First-principles data

bare TiN(100), reaction [C2H5S]* + Ru(tmm)(CO)3 → [C2H5S]Ru(tmm)(CO)2* + CO (Ru(tmm)(CO)3 = tricarbonyl(trimethylenemethane)ruthenium) at a full inhibitor layer of ethanethiol (bound by EtSH → C2H5S* + ½ H2; 5.0 per nm²), 1.78 nm² cell
functional: r2SCAN+rVV10
remark: an unconfirmed saddle; other bonds change too
TS bond length of the reacting Ru–S pair: 3.07 Å
TS bond length of the reacting Ru–C pair: 2.52 Å